Calculated properties

* B1 MgO, Li–N defect pair (Li(Mg)–N(O)), charge 0, spin 1, about C2v symmetry, nucleus: O with 6 Mg at 2.09 to 2.14 Å, 2.92 Å from the atom with the most spin, mean of 2 alike: r2SCAN on HSE06 geometries C_Q(¹⁷O) -1.12 MHz, net unpaired spin inside the atomic Voronoi polyhedron 0.056 electrons
* monoclinic HfO2 in P21/c, C–Cu defect pair (C(O)–Cu(i)), charge 0, spin 1/2, on the O site with 4 Hf at a mean 2.20 Å, about C1 symmetry, nucleus: O with 3 Hf at 2.05 to 2.14 Å, 2.9 Å from the atom with the most spin: r2SCAN on HSE06 geometries C_Q(¹⁷O) 0.61 MHz, net unpaired spin inside the atomic Voronoi polyhedron 0.027 electrons
* α-Al2O3 in R-3c, N–Si defect pair (N(O)–Si(Al)), charge +1, spin 1/2, about C1 symmetry, nucleus: O with 4 Al at 1.85 to 2.03 Å, 2.72 Å from the atom with the most spin: r2SCAN on HSE06 geometries C_Q(¹⁷O) 2.24 MHz, net unpaired spin inside the atomic Voronoi polyhedron 0.041 electrons
* monoclinic ZrO2 in P21/c, Si on Zr's site next to interstitial O, charge -1, spin 1/2, about C1 symmetry, nucleus: O with 4 Zr at 2.15 to 2.26 Å and 1 O at 2.37 Å, 3.95 Å from the atom with the most spin: r2SCAN on HSE06 geometries (remark: this charge is never the stable one) C_Q(¹⁷O) 1.25 MHz, net unpaired spin inside the atomic Voronoi polyhedron 0.017 electrons